Simulation summary

r²SCAN-D4/SMD//B3LYP-D4 with no outer waters run on the aqueous conversion of [Cu(CH4N2S)(H2O)3]⁺ (distorted tetrahedral, singlet, ligand bound by 1 S) to [Cu(CH4N2S)(H2O)2]⁺ (T-shaped, singlet, ligand bound by 1 S), balanced by liquid water; ligand, in any protonation state: thiourea (remark: not checked against measurements) finished: ΔG° at 25 °C = -3.4 kJ/mol
optB88-vdW//rev-vdW-DF2 run on MoCl4* + Al* -> MoCl3* + AlCl* on Mo (110) (remark: the same calculation in rev-vdW-DF2 missed its lab check; the saddle is only one stage's, and another may be higher; DFT didn't follow the whole path) finished: activation barrier from reactants adsorbed at infinite separation = 0.55 eV
HSE06+rVV10 on r²SCAN+rVV10 geometries run on one Cu atom on free-standing monolayer h-BN with a single B vacancy, at 4% biaxial tension (remark: not checked against measurements; leaving the opening costs more) finished: through-plane migration barrier across the sheet from the landing site = 0.34 eV
PBE0-D3(BJ) run on the gas-phase reaction Si(NMe2)(OH)3 → Si(NMe2)(OH)2 + OH finished: Si-L bond length in the reactant (L = leaving ligand, bound through O) = 1.644 Å, total Wiberg-Mayer bond order to the leaving ligand = 0.77, inverse compliance constant of the breaking bond = 462 N/m, QTAIM charge of the leaving ligand in the reactant = -0.83 e, electronic bond dissociation energy without fragment relaxation = 563 kJ/mol
transition-state theory on ωB97M-V//r²SCAN+rVV10 (no better than guessing on published processes) run on Si0.5Ge0.5(100)-(2×1), with one Cl on each dimer atom versus amorphous SiO2 with 4.1 OH per nm², initial uptake of SiH4 with no inhibitor, precursor at 10 Pa (remark: r2SCAN+rVV10 missed its lab check on sticking probabilities; first steps on ideal surfaces, not a film's selectivity; one patch of a glass that a learned potential made; the limits are for a further step that takes 1 s or no time; the slab has a lower form; this approach missed its lab check on selectivity) finished: common logarithm of the uptake rate on Cl-terminated SiGe normalized to that on SiO2 (lower limit, 400 °C) = -5.0, common logarithm of the uptake rate on Cl-terminated SiGe normalized to that on SiO2 (lower limit, 500 °C) = -6.0, common logarithm of the uptake rate on Cl-terminated SiGe normalized to that on SiO2 (lower limit, 600 °C) = -6.8, upper bound on log10 of the uptake rate ratio of Cl-terminated SiGe to SiO2 at 400 °C = 1.9, upper bound on log10 of the uptake rate ratio of Cl-terminated SiGe to SiO2 at 500 °C = 1.8, upper bound on log10 of the uptake rate ratio of Cl-terminated SiGe to SiO2 at 600 °C = 1.7
r²SCAN+rVV10 run on 6-atom Au cluster on the Pt(111) surface, lowest form found, unreacted with the surface (remark: this method missed its lab check; a larger cell may hold a lower, longer shape; the program warned about an electronic state) finished: energy gain per atom on clustering of isolated adatoms (positive if clustering is favourable) = 0.30 eV, energy to remove one atom from the cluster as an isolated adatom = 0.49 eV, energy per metal atom referenced to the bulk phase of the metal = 0.16 eV, E_bind per atom, free-atom reference (positive = stable) = 3.66 eV, splitting energy into 4-atom + 2-atom adsorbed clusters = 0.77 eV, splitting energy into 3-atom + 3-atom adsorbed clusters = 0.84 eV
PBEsol ΔSCF on HSE06 geometries run on SiO2/4H-SiC (polar faces), Si atom (bonded to 1 F at 1.59 Å and 3 C at 1.86 to 1.89 Å; bonded to the added F; 0.8 Å into the 4H-SiC from the interface at the Si face (0001) of 4H-SiC) at a Si dangling bond (backed by three C) with added F (charge 0; 0.1 Å into the 4H-SiC from the interface at the Si face (0001) of 4H-SiC) in a stack (remark: atoms' shifts narrowly missed their lab check; one small model of the interface; the frozen core made Si's shifts 12% too large in test molecules) finished: ΔE_B(Si 2p) relative to the same atom in the defect-free system = 0.94 eV, Si 2p chemical shift due to initial-state effects, relative to the same atom in the defect-free system = 0.79 eV, contribution of final-state screening to the silicon 2p XPS shift compared with the same atom without the defect = 0.15 eV
HSE06+D3(BJ)//r²SCAN+rVV10 run on a 4-atom Ti cluster on α-cristobalite SiO2(101) with 4.9 F per nm², unreacted with the surface (remark: the same calculation in r2SCAN+rVV10 missed its lab check; may include a change of the surface itself; rests on an intact structure that is metastable against reacting with the surface; its magnetic state differs between methods; the flat form isn't level) finished: energy of the heaped or upright form less the flat-lying form = 0.36 eV
PBE0-D3(BJ)//ωB97X-D3(BJ) run on gaseous GeMe2F2, name: difluorodimethylgermane (remark: not checked against measurements; the ion is at best metastable) finished: negative-ion vertical detachment energy = 2.10 eV
r²SCAN+rVV10 run on SiMe2(NMe2)2 adsorbed on bare bixbyite Y2O3(111), coverage 0.52 per nm², intact finished: total Bader charge summed over the adsorbate atoms, net of nuclear charge = -0.03 e, change in vacuum level on adsorption = -0.61 eV
rev-vdW-DF2//r²SCAN+rVV10 run on bare TiN(100), reaction imidazole → C3H3N2* + H* (by C-H scission, with the H going to the surface's N), 1.16 nm² cell (remark: r2SCAN+rVV10 missed its lab check on barriers; its electronic state is in doubt) finished: ΔE‡ (from the adsorbed state) = 1.15 eV, ΔE_TS (vs. separated reactants) = 0.12 eV
HISS run on H interstitial in low-density amorphous InGaZnO4 (5.53 g/cm³), mean over samples (remark: a learned potential made the glass; not checked against measurements; some of its traps are shallow in r2SCAN, and may ionise in a larger cell) finished: E_C − ε(+1/-1) with each charge state at its lowest-energy site = -0.15 eV
DFT-r2SCAN run on interstitial Tl in a-SiCN:H with 39 at.% H, Fermi level at mid-gap (remark: not checked against measurements; the glass is a bond-switching model) finished: ground-state charge state = 1 e
ωB97X-D3(BJ) run on the transition state of the gas-phase protolysis Ti(N(CH3)2)4 + CH3OH → Ti(N(CH3)2)3(CH3O) + HN(CH3)2, singlet path finished: interatomic distance R(H-N) of the incipient bond = 1.42 Å, Mayer bond order (MBO) of the H–N bond being formed = 0.27
DFT-PBEsol run on (211) twin boundary in rutile SnO2 (remark: from thin grains and few k-points, so it can be tenths of an eV off) finished: theoretical E_g = 0.33 eV
r²SCAN molecular dynamics run on Si3N4, struck N lattice atom, β-Si3N4 structure, on a threefold axis, bonded to 3 Si, 182-atom cell at 0 K, kicked along [-0.17 -0.01 0.19 -1], 70° from pointing at a bonded neighbour, on a line that passes 1.2 Å from the N atom 3.8 Å ahead, one trajectory after a recoil of 15.7 eV finished: E_kin of the PKA at 26.3 fs = 0.54 eV, E_kin of the PKA at 38.69 fs = 0.32 eV, E_kin of the PKA at 59.15 fs = 0.60 eV, E_kin of the PKA at 87.85 fs = 0.05 eV, E_kin of the PKA at 129.96 fs = 0.38 eV, E_kin of the PKA at 196.62 fs = 0.02 eV
DFT-HSE06 run on Al on W's site in a stack of monoclinic HfO2(010) between W(110) electrodes with 5.6 more O per nm², in the electrode's outer plane at interface 1, at a site bonded to 1 O + 10 W, 9.4×10¹³ per cm² (remark: one site in one model; only its sign was checked against measurements) finished: electron barrier shift (positive for an increase in effective work function) = -0.02 eV
LAK + Boltzmann transport with a constant relaxation time run on Y3ReB7 (Cmcm), r2SCAN structure, axes a < c < b (remark: the same calculation in r2SCAN missed its lab check on Hall coefficients for a constant mean free path; the mean Hall coefficient's sign depends on the scattering that is assumed) finished: normal Hall coefficient at 295 K (low field along a, negative for n-type conduction) = -6.63 ×10⁻¹⁰ m³/C, ordinary Hall effect (OHE) coefficient in a weak b-axis magnetic field at 295 K (negative for electrons) = -2.74 ×10⁻¹⁰ m³/C, ordinary Hall resistivity per unit field ρ_H/B at 295 K for weak B along c (negative for electron-like conduction) = 8.57 ×10⁻¹⁰ m³/C, direction-averaged ordinary low-field Hall coefficient R_H at 295 K (negative for electrons) = -0.265 ×10⁻¹⁰ m³/C
transition-state theory on HSE06-D3(BJ)//r²SCAN+rVV10 run on a-Al2O3 with an OH site density of 7.2 sites/nm², reaction [C2H5O]* + Ru(EtCp)2 → EtCp* + [C2H5O]Ru(EtCp) (Ru(EtCp)2 = bis(ethylcyclopentadienyl)ruthenium) at a full inhibitor layer of ethanol (bound by EtOH + OH* → C2H5O* + H2O; 5.4 per nm²), 1.11 nm² cell, gas at 10 Pa (remark: not checked against measurements; from a constrained structure, not a true saddle; one patch of a glass that a learned potential made; the final products' energy is unknown; the slab has a lower form; with estimated vibrations) finished: log10 of the net turnover frequency in s⁻¹ at 150 °C, neglecting competing reactions = -55.2, log10 of the net turnover frequency in s⁻¹ at 250 °C, neglecting competing reactions = -45.1, log10 of the net turnover frequency in s⁻¹ at 350 °C, neglecting competing reactions = -38.3
RPBE//rev-vdW-DF2 run on surface step H2* + Cl* → HCl* + H* over Al/Rh-terminated RhAl(110) finished: activation barrier from reactants adsorbed at infinite separation = 1.22 eV
DD-PBE0 on r²SCAN+rVV10 geometries run on Be-alloyed rock-salt MgO containing 4 Be in place of Mg per 16 formula units, one quasi-random cell, (001) film clamped to the lattice of TiN, space group P1 (remark: not checked against measurements) finished: theoretical bandgap energy = 7.74 eV
rev-vdW-DF2 run on splitting of CH3C(CH)CH* into CH3CCH* + CH* on the mixed aluminum/iridium-terminated IrAl(110) surface finished: breaking C–C bond length in the transition state = 2.10 Å, imaginary frequency of the transition state (magnitude, rigid slab) = 179 cm-1, Q_ads^TS (Bader, net) = -1.14 e, zero-point energy contribution to the forward activation barrier = -0.08 eV
LAK on r²SCAN geometries run on amorphous InGaZnO_x (In/Ga/Zn molar ratio 3/2/1), O atom (neighbours Ga at 1.99 Å (which has 5 O), In at 2.08 Å (5 O), In at 2.13 Å (5 O), In at 2.63 Å (6 O); 2.96 Å from the defect) at an O vacancy (charge +1; the missing O was bonded to 1 In, 1 Ga and 1 Zn; nearest metals In at 2.2 Å, Ga at 2.5 Å, Zn at 2.6 Å, Zn at 2.7 Å and In at 3.4 Å) (remark: a learned potential made the glass; it may ionize in a larger cell; this form is never the stable one in HSE06) finished: s-orbital spin population in the atom's PAW sphere = 0.007 electrons, on-site p spin magnetisation within the PAW radius = 0.029 electrons
PBEsol + Boltzmann transport with a constant mean free path run on CaGaGe (P6_3/mmc), r2SCAN structure (remark: not checked against measurements) finished: relative resistivity change in a transverse magnetic field (orbital effect, averaged over three axes, B times mean free path of 100 T nm) = 1.6 %, relative resistivity change in a transverse magnetic field (orbital effect, averaged over three axes, B times mean free path of 1000 T nm) = 54 %, longitudinal orbital MR (three-axis average, field × mean free path = 100 T nm) = 0.57 %, longitudinal orbital MR (three-axis average, field × mean free path = 1000 T nm) = 13 %
LAK on r²SCAN geometries run on amorphous InGaO_x (In/Ga = 3/1), O atom (bonded to 4 In; 3.47 Å from the defect) at an O vacancy (charge 0; the missing O was bonded to 3 In and 1 Ga; nearest metals Ga at 1.6 Å, In at 1.9 Å, In at 2.4 Å, In at 2.5 Å and In at 3.7 Å) (remark: such values missed their lab check; a learned potential made the glass) finished: C_Q(¹⁷O) = -1.35 MHz
r²SCAN+rVV10 run on one Sb atom on free-standing monolayer 1H-MoSe2 with a vacancy of one Mo and three of its Se neighbours (cut from the upper face), where it lands from below (remark: this method missed its lab check) finished: out-of-plane position relative to the sheet centre plane = -1.81 Å
binary-encounter-Bethe (BEB) theory on Hartree-Fock orbitals with an ωB97M-V threshold run on gaseous SiF2(OtBu), name: (tert-butoxo)difluorosilicon (remark: not checked against measurements) finished: peak electron-impact total ionization cross section (TICS) = 15.2 Å², incident electron energy at maximum ionization cross section = 88 eV
HSE06 on r²SCAN geometries run on 4H-SiC (P63mc) with B on 2.78% of the Si sites (1.3×10²¹ cm⁻³), periodic array of neutral dopants, site beside 4 C (hexagonal), at the undoped r2SCAN lattice, site symmetry 3m, no spin-orbit coupling (remark: not checked against measurements; another form is close in energy, and other methods may prefer it) finished: Fermi level depth below the valence band maximum (undoped host, rigid-band approximation, same hole concentration) = 0.204 eV, DOS(E_F) of the pristine host under equivalent rigid-band hole doping = 9.9e+21 per eV per cm³
PBEsol ΔSCF on r²SCAN+rVV10 geometries run on bare RuAl(110) surface, surface Ru atom (bonded to 6 Al and 4 Ru, and to S of the adsorbate; 0.1 Å above the adsorbate-free surface's top heavy atom; one of 2 alike) beside intact adsorbed H2S, coverage 1.00 per nm² (remark: its lab check passed, but had no case like this; at best metastable, as a reacted form is lower) finished: Ru 3d5/2 chemical shift referenced to the substrate's own Ru 3d5/2 line = 0.15 eV
DFT-r2SCAN run on interstitial Li in amorphous InGaZnO4, charge +1, mean over cells' lowest sites (remark: a learned potential made the glass) finished: q_Bader(Li) = 0.90 e, M_tot = 0 Bohr magnetons
DFT (LDA) run on magnesium- and fluorine-doped TiO2 anatase (1 Mg in place of titanium and 2 F in place of oxygen in 8 formula units), lowest arrangement found, stress-free, space group Cm, the ideal anatase cell's axes a ≤ b, single domain at 0 K and fixed strain (remark: the same calculation in r2SCAN+rVV10 missed its lab check) finished: isotropic average of the static dielectric tensor = 35.7, ε_s along a = 48.5, static permittivity in the b direction = 38.2, static permittivity ε_c = 20.4
LAK + Boltzmann transport with a constant mean free path run on Nb5Si3 (I4/mcm), r2SCAN structure (remark: the same calculation in r2SCAN missed its lab check) finished: Hall carrier concentration n_H at 295 K (from the magnitude of the mean R_H) = 1.22 ×10²² cm⁻³, Hall mobility μ_H at 295 K per nanometer of mean free path = 2.88 cm² V⁻¹ s⁻¹